Simulation summary

According to PET-OMat-S (machine-learned potential), monoclinic Co₂NiPtSi₈ (space group P2/m) has a transverse sound velocity v_t of the polycrystalline aggregate of 2.700 km s⁻¹ and an elastic Debye temperature θ_D of 378.9 K.